* low-density amorphous InGaZnO4 (4.75 g/cm³), In atom (neighbours O at 2.04, 2.07, 2.14, 2.16 and 2.30 Å; nearest metal Ga at 2.99 Å; 3.68 Å from the defect) at an O vacancy holding one H (charge 0; as H on metal; the missing O was bonded to 2 In and 1 Ga; nearest metals Ga at 1.7 Å, In at 2.7 Å, Zn at 3.3 Å, Ga at 3.3 Å and In at 3.4 Å): DFT (r2SCAN) (remark: not checked against measurements; a learned potential made the glass; this method's Ga and In couplings were 30 to 70% too small in two measured radicals; the isotropic part lacks core polarization) isotropic ¹¹⁵In hyperfine coupling 73.8 MHz, principal ¹¹⁵In hyperfine value (smallest in size) 72.2 MHz, principal ¹¹⁵In hyperfine value (middle in size) 72.7 MHz, principal ¹¹⁵In hyperfine value (largest in size) 76.5 MHz